Q: What does r²SCAN give for interstitial H near the interface of HfO2 on GaAs(110) (0.0 Å into the GaAs from interface 2, the lower (110) face of GaAs against HfO2, bonded to 1 H at charge +1, bonded to 1 Hf at charge -1) (remark: one site in one model; shallow levels aren't counted; the defect moves or rebonds away from this site)?
A: The charge state with minimum formation energy at the GaAs VBM is 1 e and the stable charge state for the Fermi level at the GaAs conduction band minimum is -1 e.

Q: What does r²SCAN give for an As vacancy near the interface of Al2O3 on As-terminated GaAs(001) (0.7 Å into the GaAs from interface 1, the upper As-terminated (001) face of GaAs against Al2O3) (remark: one site in one model; shallow levels aren't counted; includes a wider rearrangement of the stack; the defect moves or rebonds away from this site)?
A: The charge state with minimum formation energy at the GaAs VBM is 0.00 e and the stable charge state for the Fermi level at the GaAs conduction band minimum is -1 e.